| Crystal | System | Method | Remark | Result |
|---|---|---|---|---|
| hydroxylated monoclinic HfO₂(-111), with 2.3 terminal OH and 2.3 bridging OH per nm² | reaction O-TaCl4* + H2O → O-TaCl3(OH)* + HCl (co-reactant's ligand exchange; following O-H* + TaCl5 → O-TaCl4* + HCl; the grafted Ta is bonded to two O of the surface), 1.31 nm² surface cell | RPBE//r²SCAN+rVV10 | r2SCAN+rVV10 missed its lab check on barriers; a higher saddle may lie on the way; the barrier may be largely the molecule's release from another site; the reference surface relaxed to a lower form; the saddle covers only part of the step; the surface rearranged as it relaxed | activation barrier (from the adsorbed state) 1.13 eV; transition-state energy (relative to the separated reactants) 0.27 eV; overall barrier (largest rise from any state to a later one, desorption included) 1.13 eV |
| amorphous SiOCN with 11% H (modelled as Si40O40N18C10H14) | reaction Si-O + HBr → Si-Br + H-O of one molecule with one Si-O bond, at the bond with the lowest transition state found | r²SCAN on r²SCAN+rVV10 geometries | barely checked against measurements; the glass is a bond-switching model; probably about 0.2 eV too low, to judge by coupled cluster on molecules | activation barrier (from the molecule's lowest state beside the bond) 0.92 eV |
| β-Si3N4(0001) with 6.0 NH2 and 6.0 NH per nm² | etch step (*N)2(*NH)SiF + HF(g) → (*N)2SiF2···*NH2 (HF adding across the Si-N back bond (to *NH); biaxially strained by +4%), 1.62 nm² cell | r²SCAN+rVV10 | this method missed its lab check on barriers; a higher saddle may lie on the way | activation barrier (from the adsorbed state) 1.24 eV |
| Si(100)-(2×1), with one H on each dimer atom | reaction Si-H* + BEt3 → Si-BEt2* + C2H6 (ligand exchange on a hydrogen-ended surface), 1.18 nm² cell | RPBE//r²SCAN+rVV10 | not checked against measurements | activation barrier (from the adsorbed state) 1.32 eV; transition-state energy (relative to the separated reactants) 1.73 eV; reverse barrier (from the adsorbed products) 1.51 eV; overall barrier (largest rise from any state to a later one, desorption included) 1.73 eV |
| α-cristobalite SiO2(101) with 4.9 single silanols per nm² | reaction O-Y(C5H5)2* + H2O → O-Y(C5H5)(OH)* + CpH (co-reactant's ligand exchange; following O-H* + YCp3 → O-Y(C5H5)2* + CpH; the grafted Y is bonded to one O and one OH of the surface), 1.63 nm² cell | rev-vdW-DF2//r²SCAN+rVV10 | r2SCAN+rVV10 missed its lab check on barriers | activation barrier (from the adsorbed state) 0.85 eV; transition-state energy (relative to the separated reactants) -0.08 eV; reverse barrier (from the adsorbed products) 0.25 eV |
| hydroxylated ZrO₂(-111) of the monoclinic phase, with 2.3 terminal and 2.3 bridging OH groups and 2.3 H₂O per nm² | reaction O-H* + TiCl4 → O-TiCl3* + HCl (first ligand exchange), 1.33 nm² surface cell | RPBE//r²SCAN+rVV10 | r2SCAN+rVV10 missed its lab check on barriers; a lower path may exist; other bonds change too | activation barrier (from the adsorbed state) 0.55 eV; transition-state energy (relative to the separated reactants) 0.69 eV; reverse barrier (from an intermediate) 0.76 eV; overall barrier (largest rise from any state to a later one, desorption included) 0.69 eV |
| unpassivated Ge(100) p(2×2) surface with buckled dimers | reaction Ti(NMe2)4 → Ti(NMe2)3* + NMe2* (dissociative adsorption), surface cell area 1.28 nm² | r²SCAN+rVV10 | this method missed its lab check on barriers; a higher saddle may lie on the way; a more strongly bound state lies off this path; the saddle covers only a later part of the step | activation barrier (from the adsorbed state) 0.33 eV; overall barrier (largest rise from any state to a later one) 0.33 eV |
| amorphous Al2O3 with 7.2 F per nm² | etch step *AlF2 + *O + HF(g) + HF(g) → *AlF2-F + *O-H + HF(g) (HF splitting its H-F bond over AlF2 and O, with a second HF as the proton's relay), at a site with one Al that starts bonded to F at 1.65, F at 1.72, O at 1.79 and O at 1.82 Å, 1.11 nm² cell | HSE06-D3(BJ)//r²SCAN+rVV10 | not checked against measurements; a higher saddle may lie on the way; a lower path may exist; one patch of a glass that a learned potential made; one site of one small amorphous model; the barrier may be largely the molecule's release from another site; the surface is metastable, as it has a lower form | activation barrier (from the adsorbed state) 1.04 eV; transition-state energy (relative to the separated reactants) -0.75 eV; reverse barrier (from the adsorbed products) 0.36 eV |
| uncovered Al(111) surface | reaction CCTBA → CO* + C11H10Co2O5* (dissociative adsorption), surface cell area 1.10 nm² | rev-vdW-DF2//r²SCAN+rVV10 | r2SCAN+rVV10 missed its lab check on barriers; a more strongly bound state lies off this path | activation barrier (from the adsorbed state) 0.42 eV; overall barrier (largest rise from any state to a later one) 0.42 eV |
| Ti(0001) with 0.8 Br per nm² on its terrace | etch step *Ti + *Br → TiBr(g) (the Ti is an adatom, and takes Br from the terrace), 1.19 nm² cell | rev-vdW-DF2//r²SCAN+rVV10 | not checked against measurements; its electronic state is in doubt; r2SCAN+rVV10's magnetism here may be an artefact; the saddle may be that of another motion | activation barrier 0.10 eV; reverse barrier (from the adsorbed products) 0.10 eV |
| otherwise H-passivated Si(111) surface | reaction I* + H* → HI(g) (recombinative desorption) at two neighbouring top atoms (Si-I and Ge-H), surface cell area 1.15 nm² | HSE06-D3(BJ)//r²SCAN+rVV10 | r2SCAN+rVV10 missed its lab check on barriers; no saddle was found | activation barrier 3.18 eV |
| hydroxylated bixbyite In₂O₃(111) with 3.4 bridging OH/nm² | reaction OH* + MeOH → OMe* + H2O (surface group's replacement), surface cell area 1.78 nm² | ωB97M-V//r²SCAN+rVV10 | not checked against measurements; the barrier may be largely the molecule's release from another site | activation barrier (from the adsorbed state) 0.49 eV; transition-state energy (relative to the separated reactants) -0.65 eV; reverse barrier (from an intermediate) 0.29 eV; overall barrier (largest rise from any state to a later one, desorption included) 1.09 eV |
| H-covered AlN(0001) surface with (2×2) periodicity and N adatoms | reaction CH3(g) + H* → CH4(g) (abstraction by a radical) at a surface N adatom, surface cell area 1.00 nm² | HSE06-D3(BJ)//r²SCAN+rVV10 | r2SCAN+rVV10 missed its lab check on barriers; a higher saddle may lie on the way; an electron probably moves on adsorption; the barrier may be largely the molecule's release from another site; the surface has already gained unpaired spins | activation barrier (from the adsorbed state) 1.24 eV |
| uncovered Cu(111) surface | reaction Ta(NMe2)5 → Ta(NMe2)4* + NMe2* (dissociative adsorption), surface cell area 0.88 nm² | rev-vdW-DF2//r²SCAN+rVV10 | r2SCAN+rVV10 missed its lab check on barriers; crowded by its periodic images | activation barrier (from the adsorbed state) 1.38 eV; transition-state energy (relative to the separated reactants) 0.36 eV; reverse barrier 0.71 eV; overall barrier (largest rise from any state to a later one) 1.38 eV |
| clean InSb (110) facet | reaction PH2C(CH3)3(g) → PHC(CH3)3* + H* (dissociative adsorption; PHC(CH3)3 goes to the In atom and H to the Sb atom) at two bonded surface atoms (bare In and bare Sb), surface cell area 1.80 nm² | HSE06-D3(BJ)//r²SCAN+rVV10 | r2SCAN+rVV10 missed its lab check on barriers | activation barrier (from the adsorbed state) 1.68 eV; transition-state energy (relative to the separated reactants) 0.41 eV; reverse barrier 0.93 eV |
| a-Si₄O₅N₂ | reaction Si-N + HBr → Si-Br + H-N of one molecule with one Si-N bond, at the bond with the most stable TS found | rev-vdW-DF2 on r²SCAN+rVV10 geometries | barely checked against measurements; a learned potential made the glass; probably about 0.2 eV too low, to judge by coupled cluster on molecules; the attacked bond doesn't fully break | activation barrier (from the molecule's lowest state beside the bond) 0.22 eV |
| Ge(001) surface with a 2×1 surface unit cell and H termination | reaction SiH4(g) + H* → SiH3* + H2(g) (exchange with a surface group; the molecule's Si atom gives one of its own H atoms to the leaving group, and takes the surface's) at a surface Sn atom next to Ge, surface cell area 2.56 nm² | ωB97M-V//r²SCAN+rVV10 with a CCSD(T) cluster correction | not checked against measurements; a lower path may exist | activation barrier (from the adsorbed state) 2.61 eV; transition-state energy (relative to the separated reactants) 2.36 eV; reverse barrier (from the adsorbed products) 2.74 eV; overall barrier (largest rise from any state to a later one, desorption included) 2.61 eV |